Computed values

Compound	Space group	System	Functional	Remark	Result
InGaZnO$_{4}$	P2/m	complex of the gallium vacancy and gallium-site silicon, row-ordered Ga/Zn, charge state -2	r²SCAN	-	2-atom average of the Zn net atomic charge (Bader) at 4.3 Å from the defect center 1.33 e; Q_Ga (Bader, single atom at r = 4.9 Å from the defect centre) 1.93 e
α-quartz SiO$_{2}$	P3$_{2}$21	silicon-site germanium, N↑ − N↓ equivalent to 0 μB at q = 0 and 1 μB at q = -1	r²SCAN	the same atoms are lower as another defect; such energies were too low in their lab check	E$_{opt}$ (vertical), electron photoionization to the conduction band from charge -1 3.10 eV; E$_{em}$^vert (h⁺ capture, initial q = -1) 3.50 eV